Computed values

HISS predicts that interstitial oxygen in amorphous indium gallium oxide (In:Ga = 1:1) (at a site where it rests at charge 0 as a peroxide ion, with O bonded to Ga at 2.00 Å, In at 2.16 Å, and O bonded to In at 2.22 Å, In at 2.34 Å, In at 2.53 Å) (remark: a learned potential made the glass; not checked against measurements, and a related check on crystals missed; one site in one model) has a (0/2-) level's depth below the conduction band minimum of 1.48 eV and a (0/2-) level relative to the valence band maximum of 2.24 eV.
r2SCAN+rVV10 gives the band of the rock of CH2 bonded to C and Si (mixed with the rock of CH3 bonded to C; one mode per cell) at the reacting site after the step O-H* + Si(nPr)Cl3 → O-Si(nPr)Cl2* + HCl on amorphous SiO2 surface carrying 4.1 × 10¹⁴ OH/cm² (1.5 nm² cell) (remark: one small patch, and a learned potential made the glass; the product may have lower forms) a contribution of the assigned motion to the band of 29 %.
DFT-LDA gives GaN (wurtzite), Sc content 41.7% of cation sites ((0001) film at -1% biaxial strain, one quasi-random Ga28Sc20N48 cell, single domain) (remark: not checked against measurements) a stiffness tensor element c11 of 284 GPa, a stiffness tensor element c12 of 154 GPa, a stiffness tensor element c13 of 138 GPa, a stiffness tensor element c33 of 225 GPa and a stiffness tensor element c44 of 68 GPa.
PBE0-D3(BJ)/SMD//B3LYP-D4 predicts that the oxidation of the Ge–Ge bond in the germanium cluster model GeH(GeH3)(OH)–GeH3 by peracetic acid in aqueous solution (3 further explicit waters, etchant at 1 mol/L, multistep oxidation) (remark: this method missed its lab check) has a relative Gibbs energy of the pre-reactive complex (25 °C, separated reactants as zero) of 11.7 kJ mol⁻¹, a ΔG‡(TS1) relative to separated reactants (Ge–O formation + 2 H transfers, 25 °C) of 75.1 kJ mol⁻¹, a Gibbs free energy at 25 °C of adduct intermediate Int1 referenced to the infinitely separated reactants of 75.8 kJ mol⁻¹, a second-intermediate free energy referenced to the free reactants (adduct, 25 °C) of 26.1 kJ mol⁻¹, a Gibbs energy of the third transition state relative to the separated reactants (Ge-O forms, Ge-Ge breaks and O-O breaks, 25 °C) of 93.6 kJ/mol and a product-complex free energy at 25 °C, referenced to the free reactants of -345.1 kJ mol⁻¹.
r2SCAN meta-GGA predicts that ThCr2Si2-type ScCo2Si2 (remark: not checked against measurements) has a specific Sharvin conductance, (001) plane of 0.629 ×10¹⁵ S/m², a specific Sharvin conductance, (100) plane of 0.458 ×10¹⁵ S/m², a specific Sharvin conductance, (110) plane of 0.443 ×10¹⁵ S/m², a specific Sharvin conductance, (101) plane of 0.484 ×10¹⁵ S/m², a specific Sharvin conductance, (111) plane of 0.467 ×10¹⁵ S/m² and an average Sharvin conductance per unit area over all plane orientations of 0.519 ×10¹⁵ S/m².
scalar-relativistic MP2 gives an isolated pair of neutral Na and Mo atoms (lowest electronic state found, relative to the separate atoms) (remark: not checked against measurements; less sure, as one determinant describes the pair poorly) a pair potential V(r) at r = 1.8 Å of 4.339 eV, a pair potential V(r) at r = 2 Å of 2.054 eV, a pair potential V(r) at r = 2.2 Å of 0.812 eV, a pair potential V(r) at r = 2.4 Å of 0.121 eV and a pair potential V(r) at r = 2.6 Å of -0.247 eV.
PBE0-D3(BJ)//ωB97X-D3(BJ) gives the gas-phase ion-pair formation e⁻ + P(OEt) → P⁻ + OEt⁺ (rearranged) + e⁻ (remark: not checked against measurements) a thermochemical threshold at 0 K of 8.85 eV.
HSE06 hybrid DFT gives substitutional Tc in diamond (C) (in its lowest form at each charge) a ΔE_form at ε_vol = -1.5% (hydrostatic), q = -1, E_F at VBM of 586 meV, a ΔE_form at ε_vol = +1.5% (hydrostatic), q = -1, E_F at VBM of -572 meV, a formation energy shift for q = -1 at E_F = E_V under -2% in-plane biaxial strain on (001), energetically preferred orientation of 1244 meV, a formation energy shift for q = -1 at E_F = E_V under +2% in-plane biaxial strain on (001), energetically preferred orientation of -1579 meV, a change in defect formation energy at -1% strain under uniaxial stress along [110] for charge state -1, most favorable orientation, Fermi level at the VBM of 286 meV and a change in defect formation energy at +1% strain under uniaxial stress along [110] for charge state -1, most favorable orientation, Fermi level at the VBM of -396 meV.